DFT results

| crystal | space group | method | optical dielectric constant calculated with r2SCAN |
|---|---|---|---|
| rhombohedral F1 Mo1 O4 Rb3 | No. 160 | DFT (r2SCAN) | 2.49 |
| orthorhombic calcium bromide chloride | No. 31 | DFT (r2SCAN) | 2.86 |
| orthorhombic As1 Li1 Sr1 | No. 62 | DFT (r2SCAN) | 7.71 |
| rhombohedral Al1 O2 Tl1 | No. 155 | DFT (r2SCAN) | 4.91 |
| monoclinic scandium carbodiimide | No. 12 | DFT (r2SCAN) | 4.29 |
| rhombohedral Cl1 O6 Ta1 Te2 | No. 166 | DFT (r2SCAN) | 4.49 |
| Si2O3 | R-3c | DFT (r2SCAN) | 2.63 |
| SbAsO4 | Pnma | DFT (r2SCAN) | 3.40 |
| In2PH4I3 | P3m1 | DFT (r2SCAN) | 5.96 |
| rhombohedral selenium disulfide | No. 166 | DFT (r2SCAN) | 18.14 |
| trigonal As2 Cu1 La1 Zn1 | No. 156 | DFT (r2SCAN) | 17.22 |
| orthorhombic Pt1 Rb2 Se2 | No. 71 | DFT (r2SCAN) | 5.42 |